Calculated properties

[HSE12s] SrCu4Sn2 (I4/mcm), +1.2% biaxial strain in the (001) plane: density of states within about 0.4 eV of the Fermi level = 0.251 states/eV per atom, mean in-plane stress, positive in tension = 1.660 GPa
[PET-OMat-S (machine-learned potential)] AlCuMg2Se4 (I-42m): elastic constant C44 = 28.49 GPa, Poisson's ratio (Hill average) = 0.320, longitudinal speed of sound in a polycrystal = 4.641 km/s, transverse speed of sound in a polycrystal = 2.390 km/s, elastic Debye temperature = 274.5 K
[r2SCAN] AsBiGa2Sn4 (Aem2): volume = 31.5 Å³/atom
[MGGAC] MoS6W2 (P-6m2): calculated smallest direct gap = 1.534 eV
[PBEsol] BGeLiO4 (I-4), biaxially strained by +0.5% in the (110) plane: lattice constant c = 6.934 Å, density = 3.625 g/cm³, mean distance to the nearest neighbour = 1.592 Å, shortest distance from Li to its first shell of neighbours = 1.990 Å, longest distance from Li to its first shell of neighbours = 1.998 Å, strain normal to the (110) plane = -0.342 %; vs experimental value: unstrained BGeLiO4 (I-4): a = 4.501, c = 6.898 Å
[rVV10] C56H62Sn2 (P-1): volume = 9.3 Å³/atom
[r2SCAN] ordered PbGe0.4Sn0.6 (Imm2): volume = 35.9 Å³/atom
[PBEsol] Ni5Pt2Ru2 (C2/m): net moment = 0.14 μB/atom
[SevenNet-l3i5 (machine-learned potential)] Cu3NiTe4 (P-43m): elastic constant C11 = 44.40 GPa, elastic constant C12 = 32.81 GPa, elastic constant C44 = -0.76 GPa
[r2SCAN] Co2Cu5Ni5 (C2/m) (remark: doubtful: the average over energy may be far from the value at the Fermi level itself, and can even change the other way): density of states within about 0.4 eV of the Fermi level = 0.840 states/eV per atom
[revTPSS] Ir4PdTa5 (P4/mmm) (remark: doubtful: it includes the strain energy of another functional's geometry): energy of formation = -0.53 eV/atom
[GFN1-xTB (tight binding)] ordered Sn0.5Si2.5N4 (F-43m): elastic constant C44 = 146.5 GPa, Poisson's ratio (Hill average) = 0.230, Vickers hardness (empirical estimate) = 19.95 GPa, longitudinal speed of sound in a polycrystal = 8.988 km/s, transverse speed of sound in a polycrystal = 5.321 km/s, elastic Debye temperature = 830.4 K